Calculated properties

* free-standing Hf0.5Zr0.5O2 slab (parent phase: monoclinic P21/c, orientation: (001), cation layers: 6), Hf and Zr in alternate planes, 2×1 cell, bare, doped with 2 Nd for Hf and 1 O vacancy per 53 Å² cell, dopants in the second cation layer at the face with the lower vacuum level before doping: r2SCAN on r2SCAN+rVV10 geometries (remark: the same calculation in r2SCAN+rVV10 missed its lab check; the doped film is only metastable; includes a move of the O vacancy to the surface) segregation energy from the film center, negative if favorable 0.065 eV per Nd